Calculated properties

Within optB88-vdW//rev-vdW-DF2, MoO2Cl2_ads + BH2_ads → MoO2Cl_ads + BH2Cl_ads over Mo(321) (remark: this method puts whole depositions too far uphill) is found to have a reaction energy E_rxn, non-interacting separate adsorbates of 0.84 eV.

Within ωB97M-V//r2SCAN+rVV10, the reaction O-H* + Ru(EtCp)2 → O-Ru(EtCp)* + EtCpH (Ru(EtCp)2 = bis(ethylcyclopentadienyl)ruthenium) at a full inhibitor layer of butylphosphonic acid (bound by BuPO3H2 + OH* → PC4H10O3* + H2O; 3.3 per nm²), less one molecule per cell, on amorphous HfO2 with 6.7 OH per 100 Å² of surface (surface cell area 1.19 nm²) (remark: not checked against measurements; one patch of a glass that a learned potential made) is found to have an adsorbed-product state energy with respect to the isolated reactants of 0.69 eV and a ΔEr for non-interacting reactants going to non-interacting products of 1.23 eV.